initial complex formed between RhCl(PF3) and CH3OH in the gas phase before the oxidative-addition step that yields RhH(CH3O)Cl(PF3), triplet by ωB97X-D3(BJ) => O-H bond length (bond that breaks during the reaction) 0.97 Å, Mayer bond index of the O-H bond that the reaction cleaves 0.93, Rh-O internuclear distance for the bond formed in going from reactants to products 2.43 Å, Mayer bond index of the Rh-O bond that the reaction creates 0.22, Rh-H internuclear distance for the bond formed in going from reactants to products 2.60 Å, Mayer bond index of the Rh-H bond that the reaction creates 0.00
the reactant complex of the gas-phase oxidative addition RuCl4 + H2O → RuH(OH)Cl4, singlet by ωB97X-D3(BJ) => O-H bond length (bond that breaks during the reaction) 0.97 Å, Mayer bond index of the O-H bond that the reaction cleaves 0.95, Ru-O internuclear distance for the bond formed in going from reactants to products 2.23 Å, Mayer bond index of the Ru-O bond that the reaction creates 0.36, Ru-H internuclear distance for the bond formed in going from reactants to products 2.67 Å, Mayer bond index of the Ru-H bond that the reaction creates 0.00
gas-phase oxidative addition of H2O to RhH(PF3)3 to form RhH2(OH)(PF3)3 by ωB97X-D3(BJ) (remark: a species has a lower, rearranged form) => oxygen–hydrogen distance across the broken bond in the product 2.69 Å, Mayer's bond order for the ruptured oxygen-hydrogen bond in the reaction product 0.00, length of the new rhodium–oxygen bond in the reaction product 2.06 Å, Mayer bond index for the Rh-O bond formed in the product 0.72, length of the new rhodium–hydrogen bond in the reaction product 1.58 Å, Mayer bond index for the Rh-H bond formed in the product 0.85
reactant complex of the gas-phase oxidative addition Cu(acac) + CH3OH → CuH(CH3O)(acac), singlet; acac: acetylacetonate by ωB97X-D3(BJ) => O-H bond length (bond that breaks during the reaction) 0.97 Å, Mayer bond index of the O-H bond that the reaction cleaves 0.93, Cu-O internuclear distance for the bond formed in going from reactants to products 2.01 Å, Mayer bond index of the Cu-O bond that the reaction creates 0.36, Cu-H internuclear distance for the bond formed in going from reactants to products 2.29 Å, Mayer bond index of the Cu-H bond that the reaction creates 0.00